YSc4AlGaN7 (Cm, monoclinic) was studied in DFT (PBEsol), where its average bond length from Al to its 6 closest atoms equals 2.129 Å and its average bond length from Ga to its 6 closest atoms equals 2.234 Å.
TiNiSi4 (R-3m) was studied in PET-OMat-S (machine-learned potential), where its ΔEf equals -0.34 eV/atom.
Tungsten incorporated on the tantalum sublattice in tantalum nitride (P-6m2, hexagonal) (1-in-18 doping, with -2.4% equibiaxial strain parallel to (0001)) was studied in r2SCAN+SOC, where its energy of substitution equals 1.89 eV.
Ru2Cu3Al5 (C2/m, monoclinic) was studied in DFT (PBE), where its average DOS within approximately ±0.4 eV of the Fermi level equals 0.336 states/eV per atom.
Within r2SCAN meta-GGA, the (100) surface of HfSiO4 (P-421m) (4.5 Å film) is found to have a surface energy σ of 0.39 J/m2.
The (100) surface of matlockite-type SrFCl (P4/nmm, tetragonal) (film 6.2 angstroms in thickness) was studied in r2SCAN+D3(BJ)-ATM+SOC, where its ionization potential (IP) equals 7.31 eV.
An isolated sheet of SrSbSe3 was studied in DFT (PBEsol), where its E_vac − E_CBM equals 4.63 eV.
Pd5Ni (P-3m1, trigonal) was studied in DFT (PBE), where its atomic volume equals 14.7 A^3/atom.